| Compound | System | Theory | Remark | Result |
|---|---|---|---|---|
| amorphous In-Ga oxide (In:Ga = 2:1) | O atom (bonded to 2 In and 2 Ga; 2.44 Å from the defect) at an O vacancy with one H 2.8 Å away (charge -1; as H on metal; the missing O was bonded to 2 In and 2 Ga; the metals nearest to the vacant site are In at 1.8 Å, Ga at 1.9 Å, In at 2.2 Å, Ga at 2.5 Å and Ga at 3.6 Å) | LAK on r²SCAN geometries | such values missed their lab check; a learned potential made the glass; metals trap two of the electrons, and in HSE06 such forms are almost never as stable as charge +1; includes a lasting rearrangement of the glass | oxygen-17 quadrupolar coupling C_Q -2.87 MHz |
| hexagonal lanthanum oxide | Al-Ge pair (Al_La–Ge_La), charge 0, spin 1/2, about C1 symmetry, nucleus: La with 7 O at 2.38 to 2.80 Å, 5.42 Å from the atom with the most spin | r²SCAN on HSE06 geometries | this charge is never the stable one | spin-up minus spin-down electron count in the atom's Voronoi cell 0.003 electrons |
| monoclinic zirconia | S replacing O (S_O), charge -1, spin 1/2, on the O site with 3 Zr at a mean 2.09 Å, about C1 symmetry, nucleus: Zr with 7 O at 2.07 to 2.28 Å, 3.17 Å from the atom with the most spin | HSE | hardly checked against measurements for such a metal; the orbital term is left out, and may be large; the isotropic part lacks core polarization | anisotropic component (A∥ − A_iso)/2 of the ⁹¹Zr hyperfine tensor -6.45 MHz |
| the reaction MoO2Br2* → MoO2Br* + Br* on Mo(321) precovered with 5.4 Al per nm² | 1.11 nm² cell | RPBE//rev-vdW-DF2 | the clean surface's value is doubtful | change in apparent activation energy relative to the clean surface, both measured from the gas phase 1.41 eV |